{"compound": "bare Ru(0001) versus methylated amorphous SiO2 (a model of SiOCH), with 2.8 Si-CH3 and 1.4 OH per nm²", "system": "initial uptake of dicarbonyl(cyclopentadienyl)(ethyl)ruthenium after the inhibitor acetic acid (100 Pa; a layer with a one-molecule gap in each cell wherever it stays, which leaves SiOCH with none), precursor at 10 Pa", "method": "transition-state theory on r2SCAN+rVV10 (no better than guessing on published processes)", "remark": "this method missed its lab check on sticking probabilities; first steps on ideal surfaces, not a film's selectivity; one patch of a glass that a learned potential made; the slab may have a lower form; this approach missed its lab check on selectivity; uptake on Ru(0001) is rough", "log10 of the uptake rate on Ru(0001) over that on SiOCH (150 °C)": 1.4, "log10 of the uptake rate on Ru(0001) over that on SiOCH (250 °C)": -0.1, "log10 of the uptake rate on Ru(0001) over that on SiOCH (350 °C)": -1.0}